Simulation summary

| formula | space group | method | mh* (5° from a) [mₑ] | hole effective mass along [010] [mₑ] | hole effective mass at 5° from the normal to the ab plane [mₑ] |
|---|---|---|---|---|---|
| monoclinic Ba₃Cr₂O₈ | C2 | r²SCAN+U | 4.8 | 8.0 | 13 |